Computed values

Within r2SCAN+rVV10, Hf₀.₅Zr₀.₅O₂:Ca (Pca2₁, 6.25% cation-site substitution, 3.12% of O sites vacant for charge balance) ((111) film at 0% biaxial strain, one quasi-random Hf15Zr15Ca2O62 cell, single domain, axis 1 the long one and 3 along the polarization as counted from fluorite) is found to have an e33^clamped-ion of 0.55 C m⁻², a piezoelectric tensor component e33, internal-displacement contribution of -1.71 C m⁻² and a clamped-ion elastic stiffness C33 of 420 GPa.
polar orthorhombic (Pca21) Hf₀.₅Zr₀.₅O₂ ((001) film at +1% biaxial strain, one quasi-random Hf16Zr16O64 cell, single domain, axis 1 the long one and 3 along the polarization as counted from fluorite) was studied in r2SCAN+rVV10, where its e33^clamped-ion equals 0.62 C m⁻², its piezoelectric tensor component e33, internal-displacement contribution equals -2.45 C m⁻² and its clamped-ion elastic stiffness C33 equals 430 GPa.
wurtzite-type GaN with calcium substituted on 8.33% and titanium on 8.33% of the cation sites ((0001) film at -2% biaxial strain, one quasi-random Ga40Ca4Ti4N48 cell, single domain) was studied in r2SCAN+rVV10, where its e33^clamped-ion equals -0.97 C m⁻², its piezoelectric tensor component e33, internal-displacement contribution equals 1.81 C m⁻² and its clamped-ion elastic stiffness C33 equals 438 GPa.
Hf₀.₅Zr₀.₅O₂:Cd (Pca2₁, 6.25% cation-site substitution, 3.12% of O sites vacant for charge balance) (stress-free, one quasi-random Hf15Zr15Cd2O62 cell, single domain, axis 1 the long one and 3 along the polarization as counted from fluorite) was studied in r2SCAN+rVV10, where its e33^clamped-ion equals 0.56 C m⁻², its piezoelectric tensor component e33, internal-displacement contribution equals -1.73 C m⁻² and its clamped-ion elastic stiffness C33 equals 417 GPa.
Hf₀.₅Zr₀.₅O₂:Sc (Pca2₁, 6.25% cation-site substitution, 1.56% of O sites vacant for charge balance) ((111) film at -1% biaxial strain, one quasi-random Hf15Zr15Sc2O63 cell, single domain, axis 1 the long one and 3 along the polarization as counted from fluorite) was studied in r2SCAN+rVV10, where its e33^clamped-ion equals 0.61 C m⁻², its piezoelectric tensor component e33, internal-displacement contribution equals -2.02 C m⁻² and its clamped-ion elastic stiffness C33 equals 445 GPa.
Within r2SCAN+rVV10, polar orthorhombic (Pca21) HfO2 with uncompensated vacancies on 1.56% of the O sites ((111) film at -2% biaxial strain, Hf32O63 cell, single domain, axis 1 the long one and 3 along the polarization as counted from fluorite) is found to have an e33^clamped-ion of 0.63 C m⁻², a piezoelectric tensor component e33, internal-displacement contribution of -2.52 C m⁻² and a clamped-ion elastic stiffness C33 of 469 GPa.
HfO₂:Ba (Pca2₁, 3.12% cation-site substitution, 1.56% of O sites vacant for charge balance) (stress-free, one quasi-random Hf31BaO63 cell, single domain, axis 1 the long one and 3 along the polarization as counted from fluorite) was studied in r2SCAN+rVV10, where its e33^clamped-ion equals 0.58 C m⁻², its piezoelectric tensor component e33, internal-displacement contribution equals -1.99 C m⁻² and its clamped-ion elastic stiffness C33 equals 438 GPa.
Within r2SCAN+rVV10, wurtzite AlN doped with 16.7% Sc on the cation sites ((0001) film at +1% biaxial strain, one quasi-random Al40Sc8N48 cell, single domain) is found to have an e33^clamped-ion of -0.42 C m⁻², a piezoelectric tensor component e33, internal-displacement contribution of 2.70 C m⁻² and a clamped-ion elastic stiffness C33 of 397 GPa.
Within r2SCAN+rVV10, ZrO₂:Er (Pca2₁, 6.25% cation-site substitution, 1.56% of O sites vacant for charge balance) ((111) film at +2% biaxial strain, one quasi-random Zr30Er2O63 cell, single domain, axis 1 the long one and 3 along the polarization as counted from fluorite) is found to have an e33^clamped-ion of 0.58 C m⁻², a piezoelectric tensor component e33, internal-displacement contribution of -1.97 C m⁻² and a clamped-ion elastic stiffness C33 of 405 GPa.
Within r2SCAN+rVV10, HfO₂:Sr (Pca2₁, 3.12% cation-site substitution, 1.56% of O sites vacant for charge balance) ((001) film at -2% biaxial strain, one quasi-random Hf31SrO63 cell, single domain, axis 1 the long one and 3 along the polarization as counted from fluorite) is found to have an e33^clamped-ion of 0.61 C m⁻², a piezoelectric tensor component e33, internal-displacement contribution of -1.50 C m⁻² and a clamped-ion elastic stiffness C33 of 458 GPa.
wurtzite GaN doped with 45.8% Sc on the cation sites (stress-free, one quasi-random Ga26Sc22N48 cell, single domain) was studied in r2SCAN+rVV10, where its e33^clamped-ion equals -0.84 C m⁻², its piezoelectric tensor component e33, internal-displacement contribution equals 3.08 C m⁻² and its clamped-ion elastic stiffness C33 equals 327 GPa.
Within r2SCAN+rVV10, polar orthorhombic (Pca21) ZrO2 ((011) film at +3% biaxial strain, single domain, axis 1 the long one and 3 along the polarization as counted from fluorite) is found to have an e33^clamped-ion of 0.62 C m⁻², a piezoelectric tensor component e33, internal-displacement contribution of -2.76 C m⁻² and a clamped-ion elastic stiffness C33 of 397 GPa.
Within r2SCAN+rVV10, HfO₂:Pr (Pca2₁, 6.25% cation-site substitution, 1.56% of O sites vacant for charge balance) (stress-free, one quasi-random Hf30Pr2O63 cell, single domain, axis 1 the long one and 3 along the polarization as counted from fluorite) is found to have an e33^clamped-ion of 0.58 C m⁻², a piezoelectric tensor component e33, internal-displacement contribution of -2.08 C m⁻² and a clamped-ion elastic stiffness C33 of 438 GPa.
Within r2SCAN+rVV10, ferroelectric orthorhombic (Pca2_1) ZrO₂ with 4.69% uncompensated oxygen vacancies (per O site) (stress-free, Zr32O61 cell, single domain, axis 1 the long one and 3 along the polarization as counted from fluorite) is found to have an e33^clamped-ion of 0.67 C m⁻², a piezoelectric tensor component e33, internal-displacement contribution of -2.91 C m⁻² and a clamped-ion elastic stiffness C33 of 393 GPa.
Within r2SCAN+rVV10, polar orthorhombic (Pca21) Hf0.5Zr0.5O2 with Lu on 6.25% of the cation sites and compensating vacancies on 1.56% of the O sites ((001) film at 0% biaxial strain, one quasi-random Hf15Zr15Lu2O63 cell, single domain, axis 1 the long one and 3 along the polarization as counted from fluorite) is found to have an e33^clamped-ion of 0.60 C m⁻², a piezoelectric tensor component e33, internal-displacement contribution of -1.94 C m⁻² and a clamped-ion elastic stiffness C33 of 432 GPa.
wurtzite Al₀.₆₇Sc₀.₃₃N doped with 12.5% In on the cation sites (stress-free, one quasi-random Al26Sc16In6N48 cell, single domain) was studied in r2SCAN+rVV10, where its e33^clamped-ion equals -0.58 C m⁻², its piezoelectric tensor component e33, internal-displacement contribution equals 2.93 C m⁻² and its clamped-ion elastic stiffness C33 equals 351 GPa.
Within r2SCAN+rVV10, wurtzite AlN with Ca on 16.7% of the cation sites and Ti on 16.7% of the cation sites ((0001) film at +2% biaxial strain, one quasi-random Al32Ca8Ti8N48 cell, single domain) is found to have an e33^clamped-ion of -0.49 C m⁻², a piezoelectric tensor component e33, internal-displacement contribution of 2.43 C m⁻² and a clamped-ion elastic stiffness C33 of 352 GPa.
Within r2SCAN+rVV10, ZrO₂ in the polar orthorhombic Pca2_1 structure with Gd replacing 3.12% and Sc replacing 3.12% of the cations, charge-balanced by vacancies on 1.56% of the O sites (stress-free, one quasi-random Zr30GdScO63 cell, single domain, axis 1 the long one and 3 along the polarization as counted from fluorite) is found to have an e33^clamped-ion of 0.62 C m⁻², a piezoelectric tensor component e33, internal-displacement contribution of -2.10 C m⁻² and a clamped-ion elastic stiffness C33 of 418 GPa.
wurtzite GaN with Sc on 50% of the cation sites, with the dopants confined to every second basal plane (stress-free, Ga24Sc24N48 cell, single domain) was studied in r2SCAN+rVV10, where its e33^clamped-ion equals -0.90 C m⁻², its piezoelectric tensor component e33, internal-displacement contribution equals 2.54 C m⁻² and its clamped-ion elastic stiffness C33 equals 309 GPa.
Within r2SCAN+rVV10, wurtzite AlN doped with 33.3% La on the cation sites (stress-free, one quasi-random Al32La16N48 cell, single domain) is found to have an e33^clamped-ion of -0.74 C m⁻², a piezoelectric tensor component e33, internal-displacement contribution of 1.89 C m⁻² and a clamped-ion elastic stiffness C33 of 337 GPa.
Within r2SCAN+rVV10, polar orthorhombic (Pca21) ZrO2 with Al on 6.25% of the cation sites and compensating vacancies on 1.56% of the O sites ((001) film at -1% biaxial strain, one quasi-random Zr30Al2O63 cell, single domain, axis 1 the long one and 3 along the polarization as counted from fluorite) is found to have an e33^clamped-ion of 0.59 C m⁻², a piezoelectric tensor component e33, internal-displacement contribution of -2.07 C m⁻² and a clamped-ion elastic stiffness C33 of 447 GPa.
wurtzite AlN with Gd on 8.33% of the cation sites ((0001) film at -3% biaxial strain, one quasi-random Al44Gd4N48 cell, single domain) was studied in r2SCAN+rVV10, where its e33^clamped-ion equals -0.64 C m⁻², its piezoelectric tensor component e33, internal-displacement contribution equals 1.68 C m⁻² and its clamped-ion elastic stiffness C33 equals 492 GPa.
Within r2SCAN+rVV10, Hf₀.₅Zr₀.₅O₂:La (Pca2₁, 6.25% cation-site substitution, 1.56% of O sites vacant for charge balance) ((111) film at -2% biaxial strain, one quasi-random Hf15Zr15La2O63 cell, single domain, axis 1 the long one and 3 along the polarization as counted from fluorite) is found to have an e33^clamped-ion of 0.61 C m⁻², a piezoelectric tensor component e33, internal-displacement contribution of -2.85 C m⁻² and a clamped-ion elastic stiffness C33 of 446 GPa.
ZrO₂:Sr (Pca2₁, 3.12% cation-site substitution, 1.56% of O sites vacant for charge balance) ((001) film at -1% biaxial strain, one quasi-random Zr31SrO63 cell, single domain, axis 1 the long one and 3 along the polarization as counted from fluorite) was studied in r2SCAN+rVV10, where its e33^clamped-ion equals 0.63 C m⁻², its piezoelectric tensor component e33, internal-displacement contribution equals -1.95 C m⁻² and its clamped-ion elastic stiffness C33 equals 418 GPa.
polar orthorhombic (Pca21) ZrO2 with Al on 6.25% of the cation sites, Ga on 6.25% of the cation sites and compensating vacancies on 3.12% of the O sites (stress-free, one quasi-random Zr28Al2Ga2O62 cell, single domain, axis 1 the long one and 3 along the polarization as counted from fluorite) was studied in r2SCAN+rVV10 (remark: the polar phase is strongly distorted), where its e33^clamped-ion equals 0.41 C m⁻², its piezoelectric tensor component e33, internal-displacement contribution equals -1.64 C m⁻² and its clamped-ion elastic stiffness C33 equals 430 GPa.
ferroelectric orthorhombic (Pca2_1) ZrO₂ with 1.56% uncompensated oxygen vacancies (per O site) ((001) film at -2% biaxial strain, Zr32O63 cell, single domain, axis 1 the long one and 3 along the polarization as counted from fluorite) was studied in r2SCAN+rVV10, where its e33^clamped-ion equals 0.70 C m⁻², its piezoelectric tensor component e33, internal-displacement contribution equals -1.92 C m⁻² and its clamped-ion elastic stiffness C33 equals 428 GPa.
Within r2SCAN+rVV10, ZrO₂:La (Pca2₁, 6.25% cation-site substitution, 1.56% of O sites vacant for charge balance) ((111) film at -2% biaxial strain, one quasi-random Zr30La2O63 cell, single domain, axis 1 the long one and 3 along the polarization as counted from fluorite) is found to have an e33^clamped-ion of 0.62 C m⁻², a piezoelectric tensor component e33, internal-displacement contribution of -2.66 C m⁻² and a clamped-ion elastic stiffness C33 of 434 GPa.
HfO₂:Sr (Pca2₁, 3.12% cation-site substitution, 1.56% of O sites vacant for charge balance) (stress-free, one quasi-random Hf31SrO63 cell, single domain, axis 1 the long one and 3 along the polarization as counted from fluorite) was studied in r2SCAN+rVV10, where its e33^clamped-ion equals 0.58 C m⁻², its piezoelectric tensor component e33, internal-displacement contribution equals -1.97 C m⁻² and its clamped-ion elastic stiffness C33 equals 441 GPa.
HfO₂:Mg (Pca2₁, 3.12% cation-site substitution, 1.56% of O sites vacant for charge balance) ((111) film at -1% biaxial strain, one quasi-random Hf31MgO63 cell, single domain, axis 1 the long one and 3 along the polarization as counted from fluorite) was studied in r2SCAN+rVV10, where its e33^clamped-ion equals 0.58 C m⁻², its piezoelectric tensor component e33, internal-displacement contribution equals -1.99 C m⁻² and its clamped-ion elastic stiffness C33 equals 458 GPa.
Within r2SCAN+rVV10, wurtzite-type AlN with magnesium substituted on 33.3% and tantalum on 16.7% of the cation sites (stress-free, one quasi-random Al24Mg16Ta8N48 cell, single domain) (remark: functionals disagree widely) is found to have an e33^clamped-ion of -0.36 C m⁻² and a piezoelectric tensor component e33, internal-displacement contribution of 3.42 C m⁻².
Within r2SCAN+rVV10, ZrO₂:Ca (Pca2₁, 9.38% cation-site substitution, 4.69% of O sites vacant for charge balance) (stress-free, one quasi-random Zr29Ca3O61 cell, single domain, axis 1 the long one and 3 along the polarization as counted from fluorite) (remark: the polar phase is strongly distorted; functionals disagree widely) is found to have an e33^clamped-ion of 0.44 C m⁻² and a piezoelectric tensor component e33, internal-displacement contribution of -1.24 C m⁻².
Within r2SCAN+rVV10, wurtzite-structure AlN with an overall cation-site Sc fraction of 25% and the dopants filling adjacent cation layers along c in turn (stress-free, Al36Sc12N48 cell, single domain) is found to have an e33^clamped-ion of -0.55 C m⁻², a piezoelectric tensor component e33, internal-displacement contribution of 1.95 C m⁻² and a clamped-ion elastic stiffness C33 of 398 GPa.